DFT results

Q: What does DFT-r2SCAN give for an O atom (neighbours Zn at 2.01 Å (which has 4 O), Zn at 2.06 Å (4 O), In at 2.21 Å (5 O), In at 2.22 Å (5 O)) in amorphous InGaZnO<sub>4</sub> quenched at 270 K/ps (quenched sample no. 8, free of defects) (remark: not checked against measurements; a learned potential made the glass)?
A: The initial-state O 1s core-level binding energy shift relative to the O average in the defect-free film is 0.47 eV.